Calculated properties

Calculations on Sm2EuBeO5 [P21/c] with r2SCAN yield a 5d-projected electron count per Sm site in the occupied bands of 1.3, a VBM-referenced center of mass of the occupied Sm 5d partial DOS of -6.00 eV, a 5d-projected electron count per Eu site in the occupied bands of 0.9, a VBM-referenced center of mass of the occupied Eu 5d partial DOS of -5.66 eV, a 4f-projected electron count per Eu site in the occupied bands of 6.9 and a VBM-referenced center of mass of the occupied Eu 4f partial DOS of -0.17 eV.
Calculations on strontium gold indium germanide (Sr2Au3InGe4) [#115] with r2SCAN yield a 4s-projected electron count per Ge site in the occupied bands of 1.6, an occupied Ge 4s band center relative to the Fermi level of -8.55 eV, a 4p-projected electron count per Ge site in the occupied bands of 3.2 and an occupied Ge 4p band center relative to the Fermi level of -3.27 eV.
Calculations on VW3Cr4 [P4/mmm] with r2SCAN yield a 3d-projected electron count per V site in the occupied bands of 3.8, an occupied V 3d band center relative to the Fermi level of -1.65 eV, a 5d-projected electron count per W site in the occupied bands of 4.9, an occupied W 5d band center relative to the Fermi level of -2.95 eV, a 3d-projected electron count per Cr site in the occupied bands of 5.2 and an occupied Cr 3d band center relative to the Fermi level of -2.04 eV.
With r2SCAN, we obtain for LuIr2 [Fd-3m] a 5d-projected electron count per Lu site in the occupied bands of 2.2, an occupied Lu 5d band center relative to the Fermi level of -3.19 eV, a 4f-projected electron count per Lu site in the occupied bands of 14, an occupied Lu 4f band center relative to the Fermi level of -4.82 eV, a 5d-projected electron count per Ir site in the occupied bands of 7.9 and an occupied Ir 5d band center relative to the Fermi level of -3.21 eV.
Calculations on strontium indium niobium oxide (Sr2InNbO6) [#225] with r2SCAN yield a 2p-projected electron count per O site in the occupied bands of 5.1 and a VBM-referenced center of mass of the occupied O 2p partial DOS of -1.89 eV.
Calculations on Sr2PtAu3In4 [P-4m2] with r2SCAN yield a 5d-projected electron count per Pt site in the occupied bands of 9.2, an occupied Pt 5d band center relative to the Fermi level of -2.89 eV, a 5d-projected electron count per Au site in the occupied bands of 9.6, an occupied Au 5d band center relative to the Fermi level of -4.89 eV, a 5s-projected electron count per In site in the occupied bands of 1.4 and an occupied In 5s band center relative to the Fermi level of -5.65 eV.
Calculations on C14H14Cl2N4Pb [P2/c] with r2SCAN+rVV10 yield a 6s-projected electron count per Pb site in the occupied bands of 2.0, a VBM-referenced center of mass of the occupied Pb 6s partial DOS of -5.64 eV, a 6p-projected electron count per Pb site in the occupied bands of 1.0, a VBM-referenced center of mass of the occupied Pb 6p partial DOS of -2.53 eV, a 2p-projected electron count per C site in the occupied bands of 2.8 and a VBM-referenced center of mass of the occupied C 2p partial DOS of -5.15 eV.
With r2SCAN, we obtain for YCo2Al10 [Cmcm] a 4d-projected electron count per Y site in the occupied bands of 2.4, an occupied Y 4d band center relative to the Fermi level of -2.92 eV, a 3d-projected electron count per Co site in the occupied bands of 8.1, an occupied Co 3d band center relative to the Fermi level of -2.21 eV, a 3p-projected electron count per Al site in the occupied bands of 2.2 and an occupied Al 3p band center relative to the Fermi level of -4.48 eV.
Calculations on Fe(CF3SO3)2·6H2O [#2] with r2SCAN+U+rVV10 yield a 3d-projected electron count per Fe site in the occupied bands of 6.2, a VBM-referenced center of mass of the occupied Fe 3d partial DOS of -3.00 eV, a 1s-projected electron count per H site in the occupied bands of 0.3, a VBM-referenced center of mass of the occupied H 1s partial DOS of -8.97 eV, a 2p-projected electron count per C site in the occupied bands of 1.2 and a VBM-referenced center of mass of the occupied C 2p partial DOS of -9.41 eV.
With r2SCAN, we obtain for strontium lanthanum palladium arsenide (SrLa2Pd4As4) [#47] a 5d-projected electron count per La site in the occupied bands of 2.0, an occupied La 5d band center relative to the Fermi level of -2.94 eV, a 4f-projected electron count per La site in the occupied bands of 0.2, an occupied La 4f band center relative to the Fermi level of -2.17 eV, a 4d-projected electron count per Pd site in the occupied bands of 9.2 and an occupied Pd 4d band center relative to the Fermi level of -3.51 eV.
Calculations on PdPS4 [#2] with r2SCAN+rVV10 yield a 4d-projected electron count per Pd site in the occupied bands of 8.8, an occupied Pd 4d band center relative to the Fermi level of -2.46 eV, a 3p-projected electron count per P site in the occupied bands of 2.8, a 3p-projected electron count per S site in the occupied bands of 4.4 and an occupied S 3p band center relative to the Fermi level of -2.77 eV.
Calculations on Co2Ni5Pd2 intermetallic [#12] with r2SCAN yield a 3d-projected electron count per Co site in the occupied bands of 7.7, an occupied Co 3d band center relative to the Fermi level of -2.91 eV, a 3d-projected electron count per Ni site in the occupied bands of 8.8, an occupied Ni 3d band center relative to the Fermi level of -2.19 eV, a 4d-projected electron count per Pd site in the occupied bands of 9.3 and an occupied Pd 4d band center relative to the Fermi level of -3.73 eV.
Calculations on La3RuPt2 intermetallic [#123] with r2SCAN yield a 5d-projected electron count per Pt site in the occupied bands of 9.0 and an occupied Pt 5d band center relative to the Fermi level of -3.32 eV.
With r2SCAN, we obtain for sodalite-type Li4Be3(AsO4)3Cl a 3p-projected electron count per Cl site in the occupied bands of 5.7 and a VBM-referenced center of mass of the occupied Cl 3p partial DOS of -0.17 eV.
Calculations on Nb4Ga2CN [#164] with r2SCAN yield a 2p-projected electron count per C site in the occupied bands of 3.1, an occupied C 2p band center relative to the Fermi level of -4.83 eV, a 2p-projected electron count per N site in the occupied bands of 4.0 and an occupied N 2p band center relative to the Fermi level of -5.99 eV.
With r2SCAN+rVV10, we obtain for LiSn(NH2)3 [#14] a 1s-projected electron count per H site in the occupied bands of 0.4 and a VBM-referenced center of mass of the occupied H 1s partial DOS of -6.43 eV.